Simulation summary

Formula & Symmetry & Case & Method & P off-site displacement Δr [angstrom] \\
\hline
beta-Si3N4 & P63/m & P on N's site, 6h N site, charge -2, P relaxed off the site & DFT (r2SCAN) & 0.78 \\